Relaxed structures from a DFT study of Rh(acac)3 adsorbed on Rh(211) precovered with 1.1 acac per nm²

They can include metastable forms and reference structures, such as a clean host or a free molecule. Learned potentials proposed many of the starting structures, and made any amorphous part.

A slab (C25H35O10Rh121), relaxed in rev-vdW-DF2 with the first 60 atoms held:
191
Lattice="13.4753 0 0 -2.6951 13.2031 0 0 0 30" pbc="T T F"
Rh 6.738 0 6
Rh -0.27 1.32 6
Rh 6.199 2.641 6
Rh -0.808 3.961 6
Rh 5.66 5.281 6
Rh -1.347 6.601 6
Rh 5.121 7.922 6
Rh -1.887 9.242 6
Rh 4.582 10.562 6
Rh -2.426 11.883 6
Rh 2.156 0.44 6.778
Rh 8.624 1.76 6.778
Rh 1.617 3.081 6.778
Rh 8.085 4.401 6.778
Rh 1.078 5.721 6.778
Rh 7.546 7.042 6.778
Rh 0.539 8.362 6.778
Rh 7.007 9.682 6.778
Rh 0 11.002 6.778
Rh 6.468 12.323 6.778
Rh 11.05 0.88 7.556
Rh 4.043 2.2 7.556
Rh 10.511 3.521 7.556
Rh 3.504 4.841 7.556
Rh 9.972 6.161 7.556
Rh 2.965 7.482 7.556
Rh 9.433 8.802 7.556
Rh 2.426 10.122 7.556
Rh 8.894 11.443 7.556
Rh 1.887 12.763 7.556
Rh 0 0 8.334
Rh 6.468 1.32 8.334
Rh -0.539 2.641 8.334
Rh 5.929 3.961 8.334
Rh -1.078 5.281 8.334
Rh 5.39 6.601 8.334
Rh -1.617 7.922 8.334
Rh 4.851 9.242 8.334
Rh -2.156 10.562 8.334
Rh 4.312 11.883 8.334
Rh 8.894 0.44 9.112
Rh 1.887 1.76 9.112
Rh 8.355 3.081 9.112
Rh 1.347 4.401 9.112
Rh 7.816 5.721 9.112
Rh 0.808 7.042 9.112
Rh 7.277 8.362 9.112
Rh 0.27 9.682 9.112
Rh 6.738 11.002 9.112
Rh -0.269 12.323 9.112
Rh 4.312 0.88 9.89
Rh 10.78 2.2 9.89
Rh 3.773 3.521 9.89
Rh 10.241 4.841 9.89
Rh 3.234 6.161 9.89
Rh 9.702 7.482 9.89
Rh 2.695 8.802 9.89
Rh 9.163 10.122 9.89
Rh 2.156 11.443 9.89
Rh 8.624 12.763 9.89
Rh 13.187 1.327 10.646
Rh 6.177 2.638 10.643
Rh 12.65 3.973 10.655
Rh 5.638 5.28 10.653
Rh 12.111 6.606 10.657
Rh 5.105 7.923 10.656
Rh 11.574 9.243 10.661
Rh 4.57 10.554 10.66
Rh 11.03 11.877 10.654
Rh 4.019 13.192 10.655
Rh 2.135 0.433 11.384
Rh 8.588 1.75 11.395
Rh 1.59 3.087 11.389
Rh 8.059 4.402 11.387
Rh 1.051 5.755 11.449
Rh 7.526 7.049 11.402
Rh 0.518 8.371 11.411
Rh 7.001 9.68 11.41
Rh -0.014 11.011 11.397
Rh 6.447 12.304 11.409
Rh 11.046 0.871 12.187
Rh 4.046 2.202 12.184
Rh 10.508 3.519 12.18
Rh 3.507 4.84 12.204
Rh 9.97 6.176 12.183
Rh 2.981 7.477 12.235
Rh 9.427 8.826 12.223
Rh 2.426 10.111 12.193
Rh 8.893 11.456 12.22
Rh 1.893 12.777 12.221
Rh 0.004 0.007 12.988
Rh 6.458 1.319 13.016
Rh -0.54 2.643 13.034
Rh 5.935 3.961 13.009
Rh 12.389 5.305 13.043
Rh 5.409 6.601 13.01
Rh 11.841 7.925 13.018
Rh 4.847 9.246 13.031
Rh 11.293 10.565 13.038
Rh 4.316 11.886 13.032
Rh 8.862 0.454 13.691
Rh 1.842 1.756 13.665
Rh 8.332 3.066 13.688
Rh 1.289 4.388 13.674
Rh 7.808 5.685 13.668
Rh 0.19 9.684 13.736
Rh 6.708 11.014 13.701
Rh -0.279 12.349 13.676
Rh 0.8 7.059 13.765
Rh 7.266 8.341 13.778
Rh 10.711 2.223 14.401
Rh 3.7 3.473 14.447
Rh 10.198 4.805 14.407
Rh 4.263 0.891 14.479
Rh 3.237 6.1 14.468
Rh 9.653 7.415 14.489
Rh 2.804 8.716 14.49
Rh 9.163 10.149 14.511
Rh 2.05 11.43 14.482
Rh 8.644 12.821 14.505
O 1.08 8.119 15.71
C 0.334 9.257 15.832
H -1.585 12.595 15.809
C 7.286 8.304 15.919
H 5.567 7.001 16.049
H -1.537 8.211 15.957
H 6.623 3.371 16.099
O 7.636 9.632 16.073
H 0.376 0.982 16.166
H 7.969 6.279 16.236
C 8.348 7.312 16.224
H 5.193 8.746 16.153
O 3.298 9.744 16.232
C 1.017 10.521 16.197
C 9.797 12.5 16.319
O 4.705 1.538 16.356
C 4.558 2.865 16.39
C 5.911 7.97 16.435
H -1.64 9.924 16.441
O 9.822 11.148 16.425
C 3.202 3.371 16.54
O 3.499 5.773 16.538
C -1.007 9.028 16.473
C 2.414 10.654 16.548
C -2.315 13.122 16.45
C 11.33 0.092 16.636
H 8.222 0.365 16.572
H 0.35 11.269 16.636
H 11.506 1.176 16.695
H 2.445 2.604 16.734
C 2.751 4.734 16.693
H 5.618 4.722 16.738
C 5.791 3.64 16.772
H 0.645 4.189 16.776
H 0.991 5.953 16.903
H 10.005 5.404 16.97
C 9.453 7.503 17.125
H 9.269 1.655 17.186
C 1.335 4.947 17.176
H 3.901 11.977 17.321
C 7.421 12.865 17.273
C 8.956 0.615 17.358
H 11.317 6.489 17.528
H 5.948 7.921 17.538
H -0.862 8.741 17.531
C 2.866 11.684 17.546
H 2.224 12.574 17.54
H -1.99 13.017 17.503
C 10.237 6.294 17.579
O 9.787 8.595 17.718
Rh 8.59 10.223 17.745
H 6.076 3.348 17.8
O 7.253 11.736 17.829
H 8.457 0.514 18.332
H 1.333 4.86 18.278
H 9.983 6.089 18.634
H 2.855 11.232 18.553
O 7.361 9.206 18.951
O 9.689 11.001 19.245
C 7.472 9.224 20.228
C 9.463 10.736 20.477
H 6.503 7.349 20.595
H 5.429 8.752 20.657
C 6.431 8.393 20.935
C 8.436 9.918 20.976
H -2.031 11.037 21.225
H 10.422 12.481 21.268
C 10.425 11.394 21.434
H 6.543 8.428 22.024
H 8.381 9.81 22.058
H 10.176 11.185 22.48

A slab (C25H35O10Rh121), relaxed in rev-vdW-DF2 with the first 60 atoms held:
191
Lattice="13.4753 0 0 -2.6951 13.2031 0 0 0 30" pbc="T T F"
Rh 6.738 0 6
Rh -0.27 1.32 6
Rh 6.199 2.641 6
Rh -0.808 3.961 6
Rh 5.66 5.281 6
Rh -1.347 6.601 6
Rh 5.121 7.922 6
Rh -1.887 9.242 6
Rh 4.582 10.562 6
Rh -2.426 11.883 6
Rh 2.156 0.44 6.778
Rh 8.624 1.76 6.778
Rh 1.617 3.081 6.778
Rh 8.085 4.401 6.778
Rh 1.078 5.721 6.778
Rh 7.546 7.042 6.778
Rh 0.539 8.362 6.778
Rh 7.007 9.682 6.778
Rh 0 11.002 6.778
Rh 6.468 12.323 6.778
Rh 11.05 0.88 7.556
Rh 4.043 2.2 7.556
Rh 10.511 3.521 7.556
Rh 3.504 4.841 7.556
Rh 9.972 6.161 7.556
Rh 2.965 7.482 7.556
Rh 9.433 8.802 7.556
Rh 2.426 10.122 7.556
Rh 8.894 11.443 7.556
Rh 1.887 12.763 7.556
Rh 0 0 8.334
Rh 6.468 1.32 8.334
Rh -0.539 2.641 8.334
Rh 5.929 3.961 8.334
Rh -1.078 5.281 8.334
Rh 5.39 6.601 8.334
Rh -1.617 7.922 8.334
Rh 4.851 9.242 8.334
Rh -2.156 10.562 8.334
Rh 4.312 11.883 8.334
Rh 8.894 0.44 9.112
Rh 1.887 1.76 9.112
Rh 8.355 3.081 9.112
Rh 1.347 4.401 9.112
Rh 7.816 5.721 9.112
Rh 0.808 7.042 9.112
Rh 7.277 8.362 9.112
Rh 0.27 9.682 9.112
Rh 6.738 11.002 9.112
Rh -0.269 12.323 9.112
Rh 4.312 0.88 9.89
Rh 10.78 2.2 9.89
Rh 3.773 3.521 9.89
Rh 10.241 4.841 9.89
Rh 3.234 6.161 9.89
Rh 9.702 7.482 9.89
Rh 2.695 8.802 9.89
Rh 9.163 10.122 9.89
Rh 2.156 11.443 9.89
Rh 8.624 12.763 9.89
Rh 13.187 1.317 10.646
Rh 6.172 2.63 10.649
Rh 12.646 3.958 10.647
Rh 5.64 5.283 10.646
Rh 5.104 7.917 10.648
Rh 12.099 6.598 10.656
Rh 11.568 9.238 10.652
Rh 4.566 10.553 10.651
Rh 11.024 11.878 10.652
Rh 4.026 13.192 10.651
Rh 2.139 0.44 11.4
Rh 8.6 1.746 11.389
Rh 1.603 3.075 11.395
Rh 8.062 4.397 11.386
Rh 1.041 5.712 11.399
Rh 7.524 7.042 11.421
Rh 0.514 8.359 11.388
Rh 6.985 9.665 11.425
Rh -0.03 11.004 11.4
Rh 6.46 12.305 11.393
Rh 11.051 0.868 12.202
Rh 10.511 3.517 12.181
Rh 3.504 4.827 12.193
Rh 9.982 6.143 12.238
Rh 2.961 7.483 12.179
Rh 9.427 8.8 12.197
Rh 2.421 10.147 12.193
Rh 1.895 12.763 12.214
Rh 4.05 2.191 12.252
Rh 8.902 11.452 12.252
Rh 0.012 0.014 13.01
Rh 6.474 1.308 13.018
Rh -0.515 2.654 13.004
Rh 5.924 3.952 12.984
Rh 12.377 5.285 13.031
Rh 5.393 6.593 13.022
Rh -1.614 7.93 13.016
Rh 4.843 9.244 13.02
Rh -2.146 10.572 13.022
Rh 4.332 11.88 13.015
Rh 8.865 0.426 13.68
Rh 1.862 1.766 13.698
Rh 8.322 3.059 13.664
Rh 1.318 4.417 13.694
Rh 7.801 5.675 13.675
Rh 0.781 7.04 13.695
Rh 0.255 9.663 13.68
Rh 6.735 11.003 13.696
Rh -0.275 12.345 13.677
Rh 7.234 8.363 13.772
Rh 10.76 2.196 14.419
Rh 3.159 6.183 14.399
Rh 2.635 8.765 14.401
Rh 4.295 0.867 14.524
Rh 3.753 3.57 14.505
Rh 10.19 4.784 14.503
Rh 9.634 7.455 14.472
Rh 9.174 10.108 14.474
Rh 2.141 11.386 14.517
Rh 8.602 12.79 14.491
H 6.963 4.193 15.708
O 6.788 8.247 15.868
H 5.605 11.783 16.059
H 0.532 0.929 16.183
O 5.332 2.17 16.245
C 4.989 3.481 16.246
H 5.814 5.473 16.207
H -0.833 11.2 16.171
H -1.354 8.433 16.275
C 11.546 2.157 16.385
H 12.415 2.823 16.401
C 6.138 4.439 16.4
C 9.983 8.357 16.427
O 9.696 9.652 16.372
C 1.242 11.779 16.419
O 1.016 13.133 16.404
C 11.861 0.729 16.494
H 8.129 2.406 16.545
C 10.257 2.809 16.504
O 10.225 4.147 16.453
C 8.934 7.328 16.472
C 2.566 11.259 16.64
O 8.265 12.995 16.551
C 3.677 3.917 16.669
H 0.938 4.162 16.737
C 7.54 7.711 16.712
H 10.752 12.496 16.668
C 13.293 0.37 16.812
H 3.538 5.005 16.753
H 0.245 9.899 16.75
H 2.646 10.181 16.833
H 5.014 10.283 16.797
C 0.033 10.975 16.814
C 11.359 8.005 16.942
C 5.081 11.37 16.947
H 9.236 6.415 17.001
H 11.505 6.917 16.991
C 3.731 12.009 17.046
H 9.15 1.049 17.099
C 9.045 2.139 17.093
C 2.719 3.164 17.421
H 6.521 4.345 17.433
O 3.7 13.184 17.534
C 1.374 3.787 17.676
Rh 4.683 1.03 17.78
H 5.697 11.619 17.822
H 0.035 0.62 17.867
H 11.492 8.444 17.947
H -0.232 11.236 17.855
O 2.94 2.042 17.979
H 8.921 2.496 18.132
C 6.992 7.503 18.097
H 5.898 7.578 18.099
H 0.7 3.065 18.151
H 1.496 4.654 18.348
H 7.314 6.534 18.505
H 7.41 8.289 18.751
O 5.656 2.26 19.036
O 1.366 12.959 19.204
C 5.757 2.009 20.289
C 1.695 13.101 20.434
H 7.605 3.031 20.633
H 6.161 4.02 20.906
C 5.184 0.924 20.974
C 6.585 3.015 21.047
H 1.504 11.044 20.996
H 0.049 12.014 21.266
C 1.146 12.027 21.339
H 5.371 0.875 22.045
H 6.635 2.79 22.118
H 1.439 12.174 22.384

A slab (C25H35O10Rh121), relaxed in rev-vdW-DF2 with the first 60 atoms held:
191
Lattice="13.4753 0 0 -2.6951 13.2031 0 0 0 30" pbc="T T F"
Rh 6.738 0 6
Rh -0.27 1.32 6
Rh 6.199 2.641 6
Rh -0.808 3.961 6
Rh 5.66 5.281 6
Rh -1.347 6.601 6
Rh 5.121 7.922 6
Rh -1.887 9.242 6
Rh 4.582 10.562 6
Rh -2.426 11.883 6
Rh 2.156 0.44 6.778
Rh 8.624 1.76 6.778
Rh 1.617 3.081 6.778
Rh 8.085 4.401 6.778
Rh 1.078 5.721 6.778
Rh 7.546 7.042 6.778
Rh 0.539 8.362 6.778
Rh 7.007 9.682 6.778
Rh 0 11.002 6.778
Rh 6.468 12.323 6.778
Rh 11.05 0.88 7.556
Rh 4.043 2.2 7.556
Rh 10.511 3.521 7.556
Rh 3.504 4.841 7.556
Rh 9.972 6.161 7.556
Rh 2.965 7.482 7.556
Rh 9.433 8.802 7.556
Rh 2.426 10.122 7.556
Rh 8.894 11.443 7.556
Rh 1.887 12.763 7.556
Rh 0 0 8.334
Rh 6.468 1.32 8.334
Rh -0.539 2.641 8.334
Rh 5.929 3.961 8.334
Rh -1.078 5.281 8.334
Rh 5.39 6.601 8.334
Rh -1.617 7.922 8.334
Rh 4.851 9.242 8.334
Rh -2.156 10.562 8.334
Rh 4.312 11.883 8.334
Rh 8.894 0.44 9.112
Rh 1.887 1.76 9.112
Rh 8.355 3.081 9.112
Rh 1.347 4.401 9.112
Rh 7.816 5.721 9.112
Rh 0.808 7.042 9.112
Rh 7.277 8.362 9.112
Rh 0.27 9.682 9.112
Rh 6.738 11.002 9.112
Rh -0.269 12.323 9.112
Rh 4.312 0.88 9.89
Rh 10.78 2.2 9.89
Rh 3.773 3.521 9.89
Rh 10.241 4.841 9.89
Rh 3.234 6.161 9.89
Rh 9.702 7.482 9.89
Rh 2.695 8.802 9.89
Rh 9.163 10.122 9.89
Rh 2.156 11.443 9.89
Rh 8.624 12.763 9.89
Rh 13.186 1.318 10.647
Rh 12.647 3.958 10.648
Rh 5.64 5.282 10.649
Rh 5.104 7.917 10.648
Rh 6.171 2.632 10.651
Rh 12.101 6.597 10.656
Rh 11.567 9.236 10.651
Rh 4.566 10.553 10.652
Rh 11.024 11.879 10.651
Rh 4.026 13.194 10.651
Rh 2.137 0.438 11.4
Rh 8.599 1.749 11.39
Rh 1.602 3.076 11.395
Rh 8.062 4.398 11.39
Rh 1.044 5.712 11.402
Rh 7.524 7.043 11.421
Rh 0.517 8.358 11.388
Rh 6.985 9.666 11.427
Rh -0.032 10.997 11.393
Rh 6.458 12.308 11.394
Rh 11.049 0.873 12.202
Rh 10.509 3.522 12.181
Rh 3.509 4.823 12.2
Rh 9.984 6.149 12.24
Rh 2.963 7.484 12.183
Rh 9.427 8.803 12.196
Rh 2.422 10.15 12.197
Rh 1.893 12.754 12.197
Rh 4.045 2.199 12.252
Rh 8.9 11.457 12.251
Rh 0.007 0.016 13.01
Rh 6.467 1.312 13.026
Rh -0.517 2.655 13.006
Rh 5.926 3.952 12.996
Rh 12.389 5.284 13.034
Rh 5.395 6.595 13.017
Rh -1.609 7.93 13.015
Rh 4.843 9.245 13.022
Rh -2.147 10.57 13.02
Rh 4.329 11.883 13.015
Rh 8.863 0.431 13.681
Rh 1.865 1.768 13.697
Rh 8.319 3.062 13.669
Rh 1.334 4.41 13.7
Rh 7.807 5.678 13.68
Rh 0.787 7.043 13.697
Rh 0.26 9.668 13.683
Rh 6.734 11.006 13.696
Rh -0.295 12.321 13.668
Rh 7.237 8.363 13.773
Rh 10.759 2.204 14.42
Rh 3.166 6.184 14.402
Rh 2.636 8.774 14.408
Rh 4.246 0.851 14.461
Rh 3.772 3.548 14.525
Rh 10.197 4.793 14.5
Rh 9.644 7.466 14.473
Rh 9.177 10.117 14.469
Rh 2.143 11.414 14.529
Rh 8.594 12.796 14.494
H 6.949 4.567 15.75
O 6.814 8.283 15.877
H 5.628 11.803 16.042
H 5.652 5.76 16.102
H 0.513 0.875 16.22
H -0.803 11.464 16.152
H -1.312 8.493 16.252
O 3.837 0.116 16.391
C 11.551 2.163 16.384
H 12.436 2.808 16.394
C 5.088 3.687 16.42
C 6.096 4.804 16.415
C 10.027 8.396 16.419
O 9.738 9.692 16.362
C 1.293 11.946 16.42
C 11.833 0.728 16.502
C 10.28 2.848 16.507
O 10.285 4.186 16.453
C 8.969 7.379 16.477
O 8.218 13.013 16.549
O 5.602 2.491 16.557
H 8.136 2.559 16.587
C 3.71 4.019 16.688
H 0.995 4.202 16.727
H 3.469 5.094 16.68
C 7.586 7.802 16.735
C 2.591 11.377 16.654
H 10.685 12.461 16.717
C 13.253 0.34 16.844
H 0.197 10.127 16.778
H 5.01 10.336 16.82
C 0.04 11.214 16.817
H 11.563 6.959 16.948
C 11.408 8.047 16.917
H 2.632 10.304 16.877
C 5.11 11.423 16.948
H 9.259 6.466 17.013
H 9.094 1.123 17.056
C 9.049 2.217 17.096
C 3.779 12.099 17.054
H 6.493 4.882 17.444
O 6.479 0.073 17.538
C 2.782 3.242 17.453
C 1.404 3.804 17.669
Rh 4.791 1.161 17.828
H -0.229 11.512 17.846
H 5.749 11.674 17.806
H -0.017 0.599 17.9
H 11.545 8.47 17.928
O 3.048 2.154 18.057
H 0.739 3.036 18.08
H 8.969 2.532 18.153
C 7.093 7.732 18.153
H 5.996 7.772 18.189
H 1.46 4.64 18.386
H 7.468 6.835 18.663
H 7.5 8.609 18.687
O 1.405 12.995 19.129
O 5.723 2.282 19.213
C 5.755 1.948 20.448
C 1.671 13.052 20.381
H 1.432 10.964 20.789
C 5.137 0.827 21.03
H 7.623 2.815 21.022
H 6.243 3.92 21.133
H -0.024 11.933 21.055
C 1.069 11.925 21.181
C 6.563 2.883 21.312
H 5.267 0.706 22.104
H 1.311 11.997 22.247
H 6.468 2.649 22.378

A slab (C25H35O10Rh121), relaxed in rev-vdW-DF2 with the first 60 atoms held:
191
Lattice="13.4753 0 0 -2.6951 13.2031 0 0 0 30" pbc="T T F"
Rh 6.738 0 6
Rh -0.27 1.32 6
Rh 6.199 2.641 6
Rh -0.808 3.961 6
Rh 5.66 5.281 6
Rh -1.347 6.601 6
Rh 5.121 7.922 6
Rh -1.887 9.242 6
Rh 4.582 10.562 6
Rh -2.426 11.883 6
Rh 2.156 0.44 6.778
Rh 8.624 1.76 6.778
Rh 1.617 3.081 6.778
Rh 8.085 4.401 6.778
Rh 1.078 5.721 6.778
Rh 7.546 7.042 6.778
Rh 0.539 8.362 6.778
Rh 7.007 9.682 6.778
Rh 0 11.002 6.778
Rh 6.468 12.323 6.778
Rh 11.05 0.88 7.556
Rh 4.043 2.2 7.556
Rh 10.511 3.521 7.556
Rh 3.504 4.841 7.556
Rh 9.972 6.161 7.556
Rh 2.965 7.482 7.556
Rh 9.433 8.802 7.556
Rh 2.426 10.122 7.556
Rh 8.894 11.443 7.556
Rh 1.887 12.763 7.556
Rh 0 0 8.334
Rh 6.468 1.32 8.334
Rh -0.539 2.641 8.334
Rh 5.929 3.961 8.334
Rh -1.078 5.281 8.334
Rh 5.39 6.601 8.334
Rh -1.617 7.922 8.334
Rh 4.851 9.242 8.334
Rh -2.156 10.562 8.334
Rh 4.312 11.883 8.334
Rh 8.894 0.44 9.112
Rh 1.887 1.76 9.112
Rh 8.355 3.081 9.112
Rh 1.347 4.401 9.112
Rh 7.816 5.721 9.112
Rh 0.808 7.042 9.112
Rh 7.277 8.362 9.112
Rh 0.27 9.682 9.112
Rh 6.738 11.002 9.112
Rh -0.269 12.323 9.112
Rh 4.312 0.88 9.89
Rh 10.78 2.2 9.89
Rh 3.773 3.521 9.89
Rh 10.241 4.841 9.89
Rh 3.234 6.161 9.89
Rh 9.702 7.482 9.89
Rh 2.695 8.802 9.89
Rh 9.163 10.122 9.89
Rh 2.156 11.443 9.89
Rh 8.624 12.763 9.89
Rh 13.187 1.323 10.646
Rh 6.175 2.638 10.641
Rh 5.64 5.28 10.649
Rh 4.573 10.558 10.65
Rh 4.021 13.195 10.647
Rh 12.648 3.97 10.653
Rh 12.11 6.608 10.661
Rh 5.104 7.923 10.652
Rh 11.576 9.243 10.664
Rh 11.031 11.874 10.657
Rh 2.137 0.427 11.385
Rh 8.589 1.75 11.393
Rh 1.589 3.083 11.386
Rh 8.06 4.405 11.388
Rh 1.05 5.748 11.438
Rh 7.526 7.047 11.398
Rh 0.517 8.375 11.431
Rh 6.994 9.678 11.412
Rh -0.019 10.99 11.423
Rh 6.454 12.306 11.406
Rh 11.052 0.87 12.19
Rh 4.044 2.201 12.179
Rh 10.506 3.521 12.181
Rh 3.508 4.835 12.2
Rh 9.972 6.185 12.193
Rh 2.978 7.48 12.229
Rh 9.429 8.827 12.228
Rh 2.428 10.113 12.182
Rh 8.895 11.453 12.221
Rh 1.889 12.76 12.227
Rh -0.001 0.01 12.99
Rh 6.46 1.323 13.008
Rh -0.541 2.642 13.034
Rh 5.933 3.96 13.007
Rh 12.387 5.302 13.042
Rh 5.4 6.602 13.004
Rh 11.835 7.93 13.011
Rh 4.828 9.246 13.025
Rh 4.338 11.888 13.011
Rh 11.295 10.564 13.055
Rh 8.866 0.456 13.687
Rh 1.846 1.75 13.664
Rh 8.33 3.065 13.687
Rh 1.289 4.383 13.671
Rh 7.797 5.684 13.663
Rh 0.805 7.02 13.738
Rh 7.246 8.36 13.747
Rh 6.705 11.019 13.703
Rh -0.283 12.356 13.678
Rh 0.213 9.728 13.854
Rh 10.711 2.223 14.402
Rh 3.703 3.48 14.443
Rh 10.19 4.806 14.409
Rh 4.268 0.907 14.474
Rh 3.248 6.104 14.455
Rh 9.59 7.404 14.528
Rh 2.736 8.704 14.488
Rh 9.163 10.145 14.515
Rh 2.213 11.534 14.452
Rh 8.636 12.81 14.511
O 1.078 7.865 15.734
H 11.96 7.399 15.842
H -1.632 12.603 15.809
C 7.125 8.389 15.864
C 0.118 8.801 15.861
H 5.32 7.206 16.021
H 5.058 8.976 16.029
O 7.566 9.689 16.043
C 0.415 10.195 16.04
O 2.863 10.199 16.01
H 6.641 3.47 16.076
H 7.666 6.317 16.136
H 0.309 0.961 16.224
C 8.112 7.324 16.168
O 4.783 1.569 16.324
H 11.509 9.077 16.306
C 9.759 12.455 16.348
C 4.596 2.89 16.37
C 5.72 8.167 16.37
C -1.193 8.305 16.385
H -0.436 10.785 16.391
C 1.709 10.795 16.359
C 3.225 3.347 16.541
O 3.432 5.755 16.535
O 9.797 11.102 16.464
C -2.36 13.094 16.478
C 11.283 0.044 16.644
H 8.117 0.192 16.635
H 11.453 1.129 16.699
H 2.5 2.552 16.74
C 2.731 4.689 16.712
H 5.593 4.776 16.739
C 5.805 3.699 16.757
H 0.66 4.042 16.868
H 9.588 5.274 16.943
H 0.921 5.825 16.926
H 9.158 1.573 17.044
C 9.202 7.41 17.1
C 1.319 4.847 17.225
C 8.89 0.549 17.339
C 7.374 12.82 17.282
H -1.074 8.05 17.454
H 5.731 8.172 17.474
C 1.798 11.761 17.509
H 2.73 12.338 17.457
H 0.952 12.461 17.499
H -2.018 12.966 17.523
C 9.809 6.123 17.61
H 10.896 6.219 17.726
O 9.619 8.47 17.707
H 6.106 3.403 17.779
Rh 8.521 10.17 17.75
O 7.222 11.706 17.868
H 8.452 0.534 18.348
H 1.349 4.8 18.328
H 1.78 11.197 18.46
H 9.384 5.914 18.608
O 7.253 9.156 18.92
O 9.648 10.839 19.282
C 7.39 9.081 20.193
H 6.342 7.228 20.437
C 9.436 10.504 20.498
H 5.34 8.669 20.65
C 6.331 8.242 20.863
C 8.393 9.685 20.964
H -2.035 10.71 21.218
H 10.45 12.167 21.39
C 10.434 11.071 21.477
H 6.476 8.182 21.948
H 8.356 9.506 22.037
H 10.204 10.792 22.511
